{"formula": "SiO2/GaN structure with polar interfaces", "case": "N vacancy with added F (charge 0; 0.2 Å into the GaN from the interface at the Ga face (0001) of GaN; nearest its centre are F at 0.0 Å, Ga at 1.9 Å and Ga at 1.9 Å) in a stack", "xc": "PBEsol on HSE06 geometries", "remark": "atoms' shifts narrowly missed their lab check; one small model of the interface", "defect-induced Ga 2p BE shift without final-state effects (mean of 2 atoms 1.9 Å from the defect center) [eV]": 0.42, "defect-induced initial-state Ga 2p CLS of a single atom at 2.5 Å from the centre of the defect [eV]": 0.10, "defect-induced initial-state O 1s CLS of a single atom at 2.6 Å from the centre of the defect [eV]": -0.01, "defect-induced initial-state O 1s CLS of a single atom at 2.7 Å from the centre of the defect [eV]": -0.03, "defect-induced initial-state N 1s CLS of a single atom at 2.9 Å from the centre of the defect [eV]": 0.24, "defect-induced initial-state N 1s CLS of a single atom at 3.0 Å from the centre of the defect [eV]": 0.27}